Calculated properties

compound & symmetry & system & functional & remark & result & measured \\
\hline
AsBe$_2$P$_3$Si$_2$ & C2 & - & r2SCAN+rVV10 & - & E$_f$ -0.41 eV atom⁻¹ & - \\
Li$_8$S$_6$Ti & P6$_3$cm & - & r²SCAN & - & phonon thermal conductivity κ$_{ph}$ in the direction where it is highest, from the Boltzmann equation with r2SCAN at 300 K 3.89 W m-1 K-1 & - \\
Ca4Ni2RuC5 & C2/m & (100) surface & r²SCAN & - & surface formation energy 1.07 J/m² & - \\
LaNb$_2$O$_6$(40$\bar{3}$) surface & C2/m & - & r²SCAN & - & work function Φ 3.20 eV & - \\
Cd$_2$Hg$_2$Te$_5$Zn(118) surface & I$\bar{4}$m2 & - & r2SCAN+rVV10 & - & surface formation energy 0.37 J/m² & - \\
double perovskite Ba$_2$O$_6$OsZn & - & - & r²SCAN & - & E$_f$ -2.15 eV atom⁻¹ & - \\
La$_5$Te$_7$ & C2/m & - & r²SCAN & - & shear modulus G 20 GPa; Young's modulus 52 GPa & - \\
Al$_2$BeS$_4$ & I$\bar{4}$2m & - & r²SCAN & - & ρ 2.36 g cm⁻³; energy relative to the most stable decomposition products -12 meV atom⁻¹; cohesion energy 4.51 eV atom⁻¹ & - \\
ThRu3C & Pm-3m & (221) surface & r²SCAN & - & surface formation energy 2.31 J/m² & - \\
CaMgY & P4/nmm & - & r²SCAN & - & ρ 2.60 g cm⁻³; energy relative to the most stable decomposition products 26 meV atom⁻¹; cohesion energy 2.69 eV atom⁻¹; density of states at the Fermi energy 0.88 per eV per atom & - \\
LiSn4Se5 & I4/m & - & r2SCAN, from the Fermi surface & - & mean intraband plasma frequency 3.29 eV & - \\
AlFe$_4$Ge & P3m1 & - & r²SCAN & - & ρ 7.28 g cm⁻³; energy relative to the most stable decomposition products 100 meV atom⁻¹; cohesion energy 4.40 eV atom⁻¹; density of states at the Fermi energy 0.84 per eV per atom & - \\
CaO$_9$Zr$_4$ & C2/m & - & r²SCAN & - & ρ 5.24 g cm⁻³; energy relative to the most stable decomposition products 102 meV atom⁻¹; cohesion energy 7.19 eV atom⁻¹ & - \\
Cl$_6$K$_2$Ru & C2/m & - & r²SCAN & - & ρ 2.77 g cm⁻³; energy relative to the most stable decomposition products -67 meV atom⁻¹; cohesion energy 3.24 eV atom⁻¹ & Cl6K2Ru (Fm-3m): density 2.782 g/cm³ \\
Se$_5$Th$_2$ & Pbcn & temperature: 600, carriers: holes, doping: 19 & phonons at Γ and the response to a field (r2SCAN+rVV10) & - & AMSET input static dielectric constant ε$_0$ 54.4; ħω_po 21 meV & - \\
BiMn$_2$O$_6$ & P$\bar{3}$1m & - & Boltzmann equation in r2SCAN & without scattering by electrons or spins; metallic, and in good metals electrons carry most of the heat; the lattice part leaves out scattering by electrons, so may be too high & κ$_L$,max/κ$_L$,min (r2SCAN, 300 K) 1.54; lattice thermal conductivity along the least conductive direction at 300 K (r2SCAN) 6.46 W m-1 K-1; isotropic average of the lattice thermal conductivity tensor at 300 K (Boltzmann transport, r2SCAN meta-GGA) 8.78 W m-1 K-1 & - \\
GeMg$_2$N$_4$Sn(100) surface & Pc & - & r²SCAN & - & surface formation energy 1.80 J/m² & - \\
C$_3$Fe$_{17}$Tm$_2$(21$\bar{3}$1) surface & R$\bar{3}$m & - & r²SCAN & - & surface formation energy 2.37 J/m² & - \\
AlBaGaO$_4$ & C2 & - & r²SCAN & - & total magnetic moment per atom 0.00 μ_B/atom & - \\
As$_2$Cu$_3$Sr & C2/m & - & r²SCAN & - & E$_f$ -0.51 eV atom⁻¹ & - \\
AuGeTe & P2$_1$3 & - & r2SCAN+rVV10, from the Fermi surface & - & mean intraband plasma frequency 3.63 eV & - \\
Br$_2$FNPr$_2$ & Ibam & - & optB86b-vdW & 4f moments left out & total magnetic moment per atom 0.00 μ_B/atom & - \\
Sc$_4$SiTe$_3$ & P2/c & - & r2SCAN+rVV10 & - & ρ 5.08 g cm⁻³; energy relative to the most stable decomposition products 3 meV atom⁻¹; cohesion energy 4.90 eV atom⁻¹; density of states at the Fermi energy 0.45 per eV per atom & - \\
Li$_4$Mn$_3$O$_{16}$V$_3$W$_2$ & Cm & - & r2SCAN+U & - & ρ 5.33 g cm⁻³; energy relative to the most stable decomposition products 60 meV atom⁻¹ & - \\